DFT results

Calculations on Sn2HgSeTe2 in P-3m1 (-0.5% biaxial strain in the (0001) plane) with PET-MAD-S 1.6 (machine-learned potential) yield an energy relative to the unstrained cell of 0.294 meV/atom and a mean in-plane stress, positive in tension of -0.328 GPa. With DFT (PBEsol), we obtain for ordered Hf0.5Ti0.5O2 in C2/m (+1.5% [010] uniaxial strain) an energy relative to the unstrained cell of 2.044 meV/atom and a uniaxial stress, positive in tension of 3.586 GPa. Calculations on Bi2TeSe in P3m1 (+0.75% biaxial strain in the (0001) plane) with MACE-MPA-0+D3(BJ) (machine-learned potential) yield an energy relative to the unstrained cell of 0.638 meV/atom and a mean in-plane stress, positive in tension of 0.428 GPa. Calculations on vacancy-ordered double perovskite Cs2I6Sn (+2% [001] uniaxial strain, lateral dimensions fixed) with DFT (PBEsol) yield an energy relative to the unstrained cell of 0.630 meV/atom and a uniaxial stress, positive in tension of 0.268 GPa. Calculations on a two-dimensional (2D) nanosheet of tin selenide SnSe2 (+0.5% equibiaxial in-plane strain) with DFT (PBE) yield an energy relative to the unstrained cell of 0.463 meV/atom and a mean in-plane stress, positive in tension of 0.359 N/m. With PBE+D3(BJ), we obtain for 3C-SiC in F-43m (+1.5% biaxial strain in the (110) plane) an energy relative to the unstrained cell of 8.053 meV/atom and a mean in-plane stress, positive in tension of 8.176 GPa. Calculations on LiAgCl2 in R-3m (+0.8% uniaxial strain along [1-100]) with DFT (PBEsol) yield an energy relative to the unstrained cell of 0.081 meV/atom and a uniaxial stress, positive in tension of 0.233 GPa. With EAM (force field), we obtain for Pt2Ni3Cu5 intermetallic in C2/m (+1.5% [100] uniaxial strain) an energy relative to the unstrained cell of 1.454 meV/atom and a uniaxial stress, positive in tension of 2.673 GPa. Calculations on MnFeCo2Ni4 in C2/m (-3.6% uniaxial strain along [001]) with DFT (PBEsol) (remark: doubtful) yield an energy relative to the unstrained cell of 13.78 meV/atom. Calculations on TiMn4Al8 intermetallic in I4/mmm (strained +6.75% in shear between [110] and [001]) with SevenNet-0 (machine-learned potential) yield an energy relative to the unstrained cell of 7.396 meV/atom and a shear stress of 2.367 GPa. Calculations on ordered MgSe0.25Te0.75 in P3m1 (-1% (0001) biaxial strain) with DFT (PBE) yield an energy relative to the unstrained cell of 1.305 meV/atom and a mean in-plane stress, positive in tension of -0.638 GPa. With SevenNet-0 (machine-learned potential), we obtain for the scandium gold iron oxide ScAu2FeO4 in C2/m (-0.5% (001) biaxial strain) an energy relative to the unstrained cell of 0.439 meV/atom and a mean in-plane stress, positive in tension of -1.019 GPa. Calculations on GeO6PbSiSr in Pmmm (+3% biaxial strain in (001), no Poisson relaxation) with PBE+D3(BJ) yield an energy relative to the unstrained cell of 25.32 meV/atom and a mean in-plane stress, positive in tension of 11.47 GPa. Calculations on Hf2TiVN4 in Cmmm (+1% biaxial strain in the (001) plane) with MACE-MPA-0 (machine-learned potential) yield an energy relative to the unstrained cell of 2.965 meV/atom and a mean in-plane stress, positive in tension of 4.407 GPa. Calculations on the copper vanadium oxide Cu2V2O7 in C2/m (strained +2.25% in shear between [100] and [010]) with PET-OMat-S (machine-learned potential) yield an energy relative to the unstrained cell of 0.192 meV/atom and a shear stress of 0.185 GPa. Calculations on the magnesium zinc tin oxide MgZnSn4O10 in Amm2 (-1% (001) biaxial strain) with DFT (r2SCAN) yield an energy relative to the unstrained cell of 2.486 meV/atom and a mean in-plane stress, positive in tension of -2.842 GPa. Calculations on As2In3P in I-4m2 (+3% biaxial strain in (001), no Poisson relaxation) with DFT (PBEsol) yield an energy relative to the unstrained cell of 18.36 meV/atom and a mean in-plane stress, positive in tension of 3.393 GPa. With DFT (r2SCAN), we obtain for CHgOSn in R3m (strained +1.8% in shear between [1-100] and [0001]) an energy relative to the unstrained cell of 0.663 meV/atom and a shear stress of 0.698 GPa. With DFT (PBEsol), we obtain for LiNbO2S in Cc (+0.75% (001) biaxial strain) an energy relative to the unstrained cell of 0.543 meV/atom and a mean in-plane stress, positive in tension of 1.076 GPa. With WC, we obtain for zinc blende SZn (+1% (111) biaxial strain) an energy relative to the unstrained cell of 1.951 meV/atom and a mean in-plane stress, positive in tension of 1.587 GPa. Calculations on AlO4Sb in P3_121 (+3% (0001) biaxial strain) with DFT (PBE) yield an energy relative to the unstrained cell of 3.581 meV/atom and a mean in-plane stress, positive in tension of 1.217 GPa. With MACE-MPA-0 (machine-learned potential), we obtain for a two-dimensional (2D) nanosheet of molybdenum rhenium sulfide MoReS4 (-0.75% equibiaxial in-plane strain) an energy relative to the unstrained cell of 2.168 meV/atom and a mean in-plane stress, positive in tension of -1.555 N/m. Calculations on ZrNbN2 in I41/amd (+1% biaxial strain in the (001) plane) with PET-OMAD-S (machine-learned potential) yield an energy relative to the unstrained cell of 4.152 meV/atom and a mean in-plane stress, positive in tension of 5.856 GPa. With PET-OMAD-S (machine-learned potential), we obtain for AlGaPSb in P3m1 (+1% (0001) biaxial strain) an energy relative to the unstrained cell of 1.818 meV/atom and a mean in-plane stress, positive in tension of 1.175 GPa.